DFT results

According to r²SCAN+rVV10, the reaction HI(g) → I(surface) + 1/2 H2(g) on iridium (100) surface, bare before adsorption, with 13.6 × 10¹⁴ I atoms/cm² adsorbed (surface area of 1.18 nm² per cell) (remark: this method missed its lab check; a rebuilt layer, which a real surface needn't reach) has an average reaction energy from zero to this coverage of -1.23 eV.
According to r²SCAN+rVV10, the reaction Br(g) → Br(surface) on rhodium (111) surface, bare before adsorption, with 1.3 × 10¹⁴ Br atoms/cm² adsorbed (surface area of 0.75 nm² per cell) (remark: this method missed its lab check; its electronic state is in doubt; r2SCAN+rVV10's magnetism here may be an artefact) has an average reaction energy from zero to this coverage of -3.59 eV.
According to HSE06//r²SCAN+rVV10, the reaction OH(surface) + 1/2 Br2(g) → Br(surface) + 1/2 O2(g) + 1/2 H2(g) on hydroxylated MgO(111) surface (13.1 bridging OH per nm²) after substitution of 1.1 OH per nm² with Br (surface area of 0.92 nm² per cell) (remark: not checked against measurements) has an average reaction energy from zero to this coverage of 1.64 eV.
At the HSE06//r²SCAN+rVV10 level, the reaction O(surface) + H2S(g) → S(surface) + H2O(g) on initially bare rutile GeO2(110), after replacing 2.8 O per nm² by S (1.07 nm² cell) (remark: not checked against measurements; sensitive to the slab's thickness) shows an average reaction energy from zero to this coverage of 0.11 eV and a mean energy of reaction for raising the coverage from 1.9 per nm² to this value of 0.28 eV.